## Rb₂CdGeSe₄ (I4̄2m)
r²SCAN results
softest optical mode frequency at q = 0 (negative if unstable): 52.79 1/cm
mean clamped-ion dielectric constant: 4.848
long-wavelength refractive index n∞ averaged over polarisation directions: 2.202
Δn (ne − no): 0.303